First-principles data

Crystal; Space group; Method; Remark; Formation energy [eV per atom]
Cs₂Pb₂STe₂; C2/m; PBEsol; -; -0.7
Mg-Au-Cu compound Mg₂Au₃Cu; Cmmm; MS-B86bl; doubtful: it includes the strain energy of another functional's geometry; -0.5
Al4Te3S; Pm-3m; r²SCAN-L; -; -0.2
ordered Mg₀.₂₅Zn₀.₇₅LaSn; C2/m; r2SCAN; -; -0.6
Cs₄CuBr₃ (cesium copper bromide); Cmmm; PBEsol; -; -1.3
PtPdSi (platinum palladium silicide); Amm2; PBEsol; -; -0.7
Ti3VMoC5; Cm; HSE06; -; -0.7
ordered Mg₀.₇₅Cd₁.₂₅Si; P4̄3m; MS-PBEl; -; 0.1
Co-Ni-Cu-Al compound CoNiCuAl₃; P4mm; MACE-MPA-0 (machine-learned potential); -; -0.5
ordered In₀.₃Ga₀.₅Al₀.₂As₀.₂Sb₀.₈; Pm; LDA; doubtful: it includes the strain energy of another functional's geometry; -0.1
Cs3RbKNaAs2; P3m1; PBEsol; -; -0.3
La-Rh-Pt-Sn compound La₃Rh₂PtSn₃; P6̄2m; r²SCAN+SOC; doubtful: it includes the strain energy of another functional's geometry; -1.0